Calculated properties

When Al3CO2 (space group P1) is calculated with r²SCAN+rVV10, the density ρ is 3.36 g/cm³, the ΔE vs. competing phases is 112 meV atom⁻¹ and the density of states at the Fermi level is 0.07 per eV per atom.

We ran DFT-r2SCAN on Ba4Ir2O12Sn (space group R-3m) and found that its density ρ is 7.74 g/cm³, its ΔE vs. competing phases is 14 meV atom⁻¹ and its atomisation energy per atom is 5.19 eV/atom.

When Ag4RuO5 (space group I4/m) is calculated with DFT-r2SCAN, the density ρ is 7.62 g/cm³, the ΔE vs. competing phases is 50 meV atom⁻¹, the atomisation energy per atom is 3.62 eV/atom and the density of states at the Fermi level is 0.28 per eV per atom.

When W3Pb (space group P4/nmm) is calculated with DFT-r2SCAN, the density ρ is 16.22 g/cm³, the ΔE vs. competing phases is 50 meV atom⁻¹ and the density of states at the Fermi level is 0.42 per eV per atom.

When Ba3P4Sb2 (space group P21) is calculated with DFT-r2SCAN, the density ρ is 4.61 g/cm³, the ΔE vs. competing phases is 68 meV atom⁻¹ and the atomisation energy per atom is 3.65 eV/atom.

When Cs3LiSi16Sr6 (space group I-42d) is calculated with DFT-r2SCAN, the density ρ is 2.99 g/cm³, the ΔE vs. competing phases is 164 meV atom⁻¹ and the atomisation energy per atom is 3.62 eV/atom.

We ran r²SCAN+rVV10 on Cu2GeNiP4 (space group I4/mmm) and found that its density ρ is 5.62 g/cm³, its ΔE vs. competing phases is 358 meV atom⁻¹, its atomisation energy per atom is 3.82 eV/atom and its density of states at the Fermi level is 0.34 per eV per atom.

We ran DFT-r2SCAN on Fe2Ir3B (space group P63/mmc) and found that its density ρ is 15.55 g/cm³, its ΔE vs. competing phases is 59 meV atom⁻¹, its atomisation energy per atom is 6.31 eV/atom and its density of states at the Fermi level is 0.48 per eV per atom.

When Fe4Pt (space group R-3m) is calculated with DFT-r2SCAN, the density ρ is 10.91 g/cm³, the ΔE vs. competing phases is 8 meV atom⁻¹, the atomisation energy per atom is 5.04 eV/atom and the density of states at the Fermi level is 0.49 per eV per atom.

We ran r²SCAN+rVV10 on SnSe7 (space group P1) and found that its density ρ is 5.13 g/cm³, its ΔE vs. competing phases is 38 meV atom⁻¹, its atomisation energy per atom is 2.93 eV/atom and its density of states at the Fermi level is 0.04 per eV per atom.

When CoNiO3 (space group R-3) is calculated with r²SCAN+U+rVV10, the density ρ is 6.26 g/cm³ and the density of states at the Fermi level is 0.309 per eV per atom.

When MgMnTa2Se6 (space group Imm2) is calculated with r²SCAN+rVV10, the density ρ is 7.01 g/cm³, the ΔE vs. competing phases is 55 meV atom⁻¹, the atomisation energy per atom is 4.81 eV/atom and the density of states at the Fermi level is 0.22 per eV per atom.

We ran DFT-r2SCAN on CrPt5Ge6 (space group P21/m) and found that its density ρ is 12.45 g/cm³, its ΔE vs. competing phases is 13 meV atom⁻¹, its atomisation energy per atom is 5.00 eV/atom and its density of states at the Fermi level is 0.26 per eV per atom.

We ran DFT-r2SCAN on GaN6Ta3 (space group P-1) and found that its density ρ is 8.18 g/cm³ and its atomisation energy per atom is 6.54 eV/atom.

When K3SmSb2 (space group Ia-3) is calculated with r²SCAN+rVV10, the density ρ is 3.51 g/cm³ and the ΔE vs. competing phases is 57 meV atom⁻¹.

We ran DFT-r2SCAN on Cu2VO5 (space group C2/c) and found that its density ρ is 4.62 g/cm³, its ΔE vs. competing phases is 57 meV atom⁻¹, its atomisation energy per atom is 4.77 eV/atom and its density of states at the Fermi level is 0.09 per eV per atom.

We ran DFT-r2SCAN on InO4Zn2 (space group P2/m) and found that its density ρ is 5.61 g/cm³, its ΔE vs. competing phases is 54 meV atom⁻¹ and its atomisation energy per atom is 3.93 eV/atom.

We ran r²SCAN+rVV10 on BiNaO6Tc2 (space group Pmn21) and found that its density ρ is 7.46 g/cm³, its ΔE vs. competing phases is 8 meV atom⁻¹ and its atomisation energy per atom is 5.08 eV/atom.

When Br2Mn (space group P-3) is calculated with r²SCAN+U+rVV10, the density ρ is 4.49 g/cm³ and the ΔE vs. competing phases is 19 meV atom⁻¹. Experimentally, Br2Mn (hexagonal, P-3m1) has a density of 4.39 g/cm³.

When N2TiY2 (space group Pnma) is calculated with DFT-r2SCAN, the density ρ is 5.36 g/cm³, the ΔE vs. competing phases is 85 meV atom⁻¹, the atomisation energy per atom is 6.03 eV/atom and the density of states at the Fermi level is 0.43 per eV per atom.

When Mg2MoSe3 (space group P4/nmm) is calculated with r²SCAN+rVV10, the density ρ is 5.04 g/cm³, the ΔE vs. competing phases is 137 meV atom⁻¹, the atomisation energy per atom is 3.99 eV/atom and the density of states at the Fermi level is 0.15 per eV per atom.

When Cu2LaPd (space group Pmma) is calculated with r²SCAN+rVV10, the density ρ is 8.68 g/cm³, the ΔE vs. competing phases is 32 meV atom⁻¹, the atomisation energy per atom is 4.64 eV/atom and the density of states at the Fermi level is 0.53 per eV per atom.

We ran DFT-r2SCAN on InSi (space group P-3m1) and found that its density ρ is 4.98 g/cm³, its atomisation energy per atom is 3.53 eV/atom and its density of states at the Fermi level is 0.21 per eV per atom.

We ran DFT-r2SCAN on CaGe4In3 (space group P21/m) and found that its density ρ is 5.38 g/cm³, its ΔE vs. competing phases is 40 meV atom⁻¹, its atomisation energy per atom is 3.29 eV/atom and its density of states at the Fermi level is 0.16 per eV per atom.

When O2Ru (space group P21/m) is calculated with DFT-r2SCAN, the density ρ is 6.27 g/cm³ and the atomisation energy per atom is 4.97 eV/atom. In the lab, O2Ru (P42/mnm) shows a cohesive energy of 5.02 eV per atom (heats of formation). In the lab, O2Ru (tetragonal, P42/mnm) shows a density of 6970 kg/m³ (298 K).

We ran r²SCAN+rVV10 on AlMoNbO7 (space group P213) (spin polarization neglected) and found that its density ρ is 3.22 g/cm³ and its atomisation energy per atom is 6.30 eV/atom.

When S6Sb2Si (space group C2/c) is calculated with r²SCAN+rVV10, the density ρ is 3.34 g/cm³, the ΔE vs. competing phases is 6 meV atom⁻¹ and the atomisation energy per atom is 3.63 eV/atom.

When La2MgMn2N2P2 (space group I4/mmm) is calculated with DFT-r2SCAN, the density ρ is 5.37 g/cm³, the ΔE vs. competing phases is 70 meV atom⁻¹, the atomisation energy per atom is 4.76 eV/atom and the density of states at the Fermi level is 0.06 per eV per atom.

We ran r²SCAN+U on Sr2LaCoO5 (space group C2) and found that its density ρ is 6.00 g/cm³ and its ΔE vs. competing phases is 35 meV atom⁻¹.

When Fe2HfSi (space group Fm-3m) is calculated with DFT-r2SCAN, the density ρ is 10.54 g/cm³, the ΔE vs. competing phases is 189 meV atom⁻¹ and the atomisation energy per atom is 5.41 eV/atom.

When PdTa2O7 (space group C2221) is calculated with r²SCAN+rVV10, the density ρ is 8.44 g/cm³, the ΔE vs. competing phases is 38 meV atom⁻¹ and the atomisation energy per atom is 6.41 eV/atom.

When Al4BaLiNi2O11 (space group R-3m) is calculated with DFT-r2SCAN, the density ρ is 4.87 g/cm³ and the atomisation energy per atom is 5.63 eV/atom.